Simulation summary

1. B2 WMo (Pm-3m), neutral Mo-on-W antisite, 32-atom cell, Mo-rich: PBEsol+SOC E_form 0.02 eV
2. ScWF6 (Fm-3m), neutral Li_i, 32-atom supercell, referenced to the pure elements: DFT-r2SCAN E_form 0.38 eV
3. TiSn3NbS10 (P3m1), neutral Sn vacancy (site 1 of 3), 45-atom cell, from the pure elements: r2SCAN+D3(BJ) E_form 6.64 eV
4. La8Ge5As (I-4), neutral As_Ge (site 1 of 2), 28-atom supercell, referenced to the pure elements: r2SCAN+SOC (remark: doubtful: it includes the strain energy of another functional's geometry) E_form -1.31 eV
5. AgCu2 (Fd-3m), neutral V_Cu, supercell of 24 atoms, under silver-rich conditions: DFT-PBEsol E_form 1.04 eV
6. TiPt4Se8Te2 (P3m1), neutral Se_Pt (site 3 of 4), 45-atom supercell, referenced to the pure elements: DFT-r2SCAN (remark: doubtful: it includes the strain energy of another functional's geometry) E_form 2.19 eV
7. Y6In2CO (Fm-3m), neutral O_i, 30-atom supercell, referenced to the pure elements: SevenNet-0 (machine-learned potential) E_form -4.54 eV
8. PbNbO3 (Pm-3m), neutral Pb vacancy, 40-atom cell, from the pure elements: OFR2 (remark: doubtful: it includes the strain energy of another functional's geometry) E_form -1.52 eV
9. triclinic IrBiO₄ (P1̄), neutral antisite iridium on the bismuth sublattice, supercell size: 36 atoms, reference: pure elements: optPBE-vdW (remark: doubtful: it includes the strain energy of another functional's geometry) E_form 2.87 eV
10. GaAl3P2As2 (P3m1), neutral As_P (next to 4 Al), 32-atom supercell, referenced to the pure elements: DFT-r2SCAN E_form 0.23 eV
11. La2ScPdO6 (C2/m), neutral H interstitial, 30-atom cell, from the pure elements: vdW-DF2 (remark: doubtful: it includes the strain energy of another functional's geometry) E_form 0.36 eV
12. V2AuS4 (Imm2), neutral Vac_Au, 35-atom supercell, referenced to the pure elements: DFT-HSE06 (remark: doubtful: it includes the strain energy of another functional's geometry) E_form 0.22 eV
13. Fe3Ir (Fm-3m), neutral Fe-on-Ir antisite, 32-atom cell, Ir-rich: SevenNet-l3i5 (machine-learned potential) E_form 0.53 eV
14. MgVRuCo (F-43m), neutral Mg_Co, 32-atom supercell, referenced to the pure elements: r2SCAN+rVV10 E_form 1.45 eV
15. Fe2CoPtB2 (Fmm2), neutral V_B, 36-atom supercell, referenced to the pure elements: PET-OMat-S (machine-learned potential) E_form 0.54 eV
16. La8GeSe4S3 (R-3m), neutral Ge_i, 32-atom supercell, referenced to the pure elements: PET-OMat-S (machine-learned potential) E_form 2.13 eV
17. Pt6CuIn (P4/mmm), neutral Pt vacancy (next to 4 Cu and 8 Pt), 32-atom cell, from the pure elements: DFT-PBEsol E_form 1.74 eV
18. Ta4CoSi (I422), neutral V_Ta, 24-atom supercell, referenced to the pure elements: DFT-PBEsol E_form 3.95 eV
19. Ga7P3AsSb3 (Cm), neutral V_Ga (site 1 of 7), 42-atom supercell, referenced to the pure elements: MACE-MPA-0 (machine-learned potential) E_form 1.18 eV
20. Na2Pd3O4 (Immm), neutral V_O, 36-atom supercell, referenced to the pure elements: DFT (LDA) (remark: doubtful: it includes the strain energy of another functional's geometry) E_form 3.59 eV
21. GaAl3N2As2 (Pm), neutral Al_Ga, 32-atom supercell, referenced to the pure elements: DFT (LDA) (remark: doubtful: it includes the strain energy of another functional's geometry) E_form -1.02 eV
22. Hg5ZnTe6 (P3m1), neutral V_Hg (site 5 of 5), 48-atom supercell, referenced to the pure elements: r2SCAN+D4 (remark: doubtful: it includes the strain energy of another functional's geometry) E_form 1.65 eV
23. BaLaCuS2Se (Cmcm), neutral S interstitial, 36-atom cell, from the pure elements: DFT-r2SCAN E_form 0.57 eV
24. Ta4CoP (P4/mcc), neutral Co vacancy, 24-atom cell, from the pure elements: BEEF-vdW (remark: doubtful: it includes the strain energy of another functional's geometry) E_form 2.94 eV